Calculated properties

We ran PET-OMat-S (machine-learned potential) on Rb2SnAs2 (space group Ibam) and found that its ΔH_f is -0.41 eV atom⁻¹.